Computed values

Task: estimate the HSE06 result for a beryllium atom occupying a silicon lattice site complexed with a vanadium atom occupying a silicon lattice site in 4H-SiC (4H polytype, charge 0, spin 1/2, on the hexagonal site of Si and the quasi-cubic site of Si, about C1 symmetry, nucleus: Si with 4 C at 1.86 to 1.90 Å, 1.86 Å from the atom with the most spin, the 3rd highest in isotropic coupling's size of 3 such) (remark: the isotropic part lacks core polarization).
Answer: Fermi-contact hyperfine coupling a for silicon-29 24.5 MHz and anisotropic ²⁹Si hyperfine constant b (A∥ = a + 2b) 0.50 MHz